Computed values

## Ta2RhCu (P4/mmm, no. 123)
HSE06 results
remark: without LO-TO splitting
maximum zone-center phonon frequency (no LO-TO splitting): 210 1/cm

## ordered In0.25Ga0.75P0.75Sb0.25 (P3m1, no. 156)
HSE06 results
m_e*: 0.17 m₀

## TiZrCu (I4mm)
PBEsol results
atomic volume: 16.7 Å³ per atom

## Mo2N (R-3m), at 8 GPa
SCAN+rVV10 results
theoretical electronic band gap: 0.00 eV
measured: Mo2N (phase not stated) at ambient pressure: band gap = 0 eV (a metal, no gap)

## chalcopyrite copper aluminum telluride, (100) biaxial strain, ε = -1.5%
PBEsol results
energy difference ΔE with respect to the unstrained lattice: 2.822 meV/atom
average in-plane stress (σ_xx + σ_yy)/2 (tensile > 0): -1.139 GPa

## TiCuZn (P6_3/mmc, no. 194)
MACE-MPA-0 (machine-learned potential) results
atomic volume: 14.4 Å³ per atom

## ZnSiO3 (R3c)
HSE06 results
theoretical electronic band gap: 5.79 eV

## Ga2CO (R-3m, no. 166), using the Al2CO cell parameters
PBEsol results
min. optical phonon freq. at Γ (imag. as negative): 71.24 1/cm

## Ba3Bi2O8 (R-3m, no. 166)
MACE-MPA-0 (machine-learned potential) results
bulk modulus B: 56 GPa

## LiPr2O3H (Immm, no. 71)
r2SCAN results
ΔH_f: -2.79 eV atom⁻¹

## Lu2N (I4_1/amd, no. 141)
PBEsol results
ΔH_f: -1.18 eV atom⁻¹

## Ge9C (R3m)
PBEsol results
near-Fermi-level density of states (DOS, window half-width ≈ 0.2 eV): 0.080 states/eV per atom